According to PBE, CuPt-ordered InGaAs₂ ((0001) in-plane biaxial strain of -0.5%) has an a of 4.200 Å, a length of lattice vector c of 20.79 Å, a density of 5.247 g/cm³, an average nearest-neighbor distance of 2.533 Å, a shortest Ga nearest-neighbour distance of 2.483 Å and a longest Ga bond length in the first coordination shell of 2.547 Å.
According to rev-vdW-DF2, hexagonal B₂NAs [No. 187] has a formation energy per atom of 0.68 eV atom⁻¹.
At the r2SCAN+rVV10 level, LiCl [I4/mmm] (remark: doubtful: it includes the strain energy of another functional's geometry) shows a formation energy per atom of -2.04 eV atom⁻¹. In experiments on LiCl (Fm-3m), the formation enthalpy is -408.6 kJ/mol, or -2.117 eV/atom (298 K).
According to r2SCAN, HfZrTi2O8 [P422] has a CBM effective mass of 3.29 m0.